Simulation summary

formula, space group, case, theory, remark, average electron effective mass [m_0]
Ca4PBiO, I4mm, -, PBE, -, 0.26
B4N3P, P-6m2, -, r2SCAN+D3(BJ), doubtful: the gap is so narrow that the bands may be inverted, 0.04
ZrTiSrBaO6, F-43m, -, PBEsol, -, 0.58
Al3As2Sb, P3m1, -, PBE, -, 0.11
cubic K2SnCl6, Fm-3m, -, TPSS, -, 0.59
LaYO3, P3m1, -, PBE, -, 1.02
ordered In0.75Al0.25N, Cm, +1.5% isotropic strain within the (001) plane, RPBE, -, 0.05
Na2Zn2CSe, P4mm, -, PBEsol, -, 0.12
sellaite (magnesium difluoride), -, "ε_[110] = -0.8%, uniaxial", PBEsol+D3, -, 0.52
BiCuBr2I2, P2/m, at a pressure of 6 GPa, r2SCAN+rVV10, -, 0.38
LaGaO3, Imma, +1.5% uniaxial strain along [001], PBE, -, 0.40
Hf3GeO8, Pmm2, at a pressure of 12 GPa, PBEsol, -, 0.46
SrBi2SnO6, R32, -, PW91, -, 0.59
B1 calcium monosulfide, -, -1.5% isotropic strain within the (001) plane, PBE+D3, doubtful, 0.40
Sn3MgO4, Cm, -, rev-vdW-DF2, -, 0.39
GaSc2YN4, R3m, -, PBEsol, -, 0.32